Formula & Space group & Case & Functional & Remark & Result & experiment \\
\hline
Ge$_3$Sn & P$\bar{4}$m2, No. 115 & ε$_{biax}$ = +2% in the (100) plane & WC & - & near-Fermi-level density of states (DOS, window half-width ≈ 0.2 eV) 0.086 states/eV per atom & - \\
CdHgSSe & P3m1 & - & vdW-DF-cx & - & formation energy per atom -0.49 eV/atom & - \\
Ag2CoSnO4 & C2/m & spins alternating (001) planes & DFT (LDA) & doubtful & near-Fermi-level density of states (DOS, window half-width ≈ 0.4 eV) 0.525 states/eV per atom & - \\
VWC$_2$ & P3m1, No. 156 & - & PET-OMat-S (machine-learned potential) & - & VRH shear modulus G 33.58 GPa; Young's modulus E in the Hill approximation 95.78 GPa; elastic stiffness constant C$_{11}$ 258.4 GPa; elastic stiffness constant C$_{12}$ 189.1 GPa; elastic stiffness constant C$_{13}$ 199.8 GPa; elastic stiffness constant C$_{33}$ 251.7 GPa & - \\
IrPbPAs & P3m1, No. 156 & (0001) in-plane biaxial strain of +2%, no out-of-plane cell relaxation & DFT (LDA) & - & near-Fermi-level density of states (DOS, window half-width ≈ 0.2 eV) 0.424 states/eV per atom; ⟨v$_F$⟩ 6.227 10⁵ m/s & - \\
AuPtFe$_6$ & P4/mmm, No. 123 & +1.5% uniaxial strain parallel to [110] & DFT-PBE & - & magnetization M 2.07 μ_B/atom & - \\
VTaCN & R3m, No. 160 & - & PET-OMat-S (machine-learned potential) & - & formation energy per atom -0.80 eV/atom & - \\
GaV$_2$O$_4$ & Fd$\bar{3}$m, No. 227 & - & DFT-PBEsol & doubtful: it includes the strain energy of another functional's geometry & formation energy per atom -2.07 eV/atom & - \\
SnSiO4 & P21 & - & DFT-PBE & - & V/N 18.6 Å3/atom & - \\
OsSe2 & Pa-3 & - & DFT-PBEsol & - & mass density 11.02 g/cm^3; nearest-neighbor distance averaged over all atoms 2.468 Å; lattice parameter a 5.942 Å; average nearest-neighbor distance at the 6-coordinate Os site 2.468 Å & a = 5.93 Å (C2 (pyrite type)) \\
WIr & Pm-3m & - & MACE-MPA-0 (machine-learned potential) & - & formation energy per atom 0.38 eV/atom & - \\
Ti$_2$ZrHfO$_8$ & Pm, No. 6 & ε$_{biax}$ = +2% in the (001) plane & MACE-MPA-0+D3(BJ) (machine-learned potential) & - & E(ε) − E(0) 7.902 meV per atom; average in-plane normal stress (+ tensile, − compressive) 5.420 GPa & - \\
Mo$_5$WN$_6$ & C2/m, No. 12 & +1% uniaxial strain parallel to [001] & DFT-PBEsol & - & longest W–X distance (X = first-shell neighbor) 2.159 Å; mean ε$_{trans}$ -0.270 % & - \\
Zn$_3$Mg$_5$S$_8$ & R3m, No. 160 & - & DFT-PBE & - & formation energy per atom -1.01 eV/atom & - \\
CdY$_2$Se$_4$ & Fd$\bar{3}$m, No. 227 & - & TASK & - & m$_h$* (harmonic average over directions) 0.477 m₀ & - \\
CaSrO$_2$ & P$\bar{6}$m2, No. 187 & -1% uniaxial strain parallel to [1$\bar{1}$00] & WC & doubtful & average electron effective mass 0.75 m₀ & - \\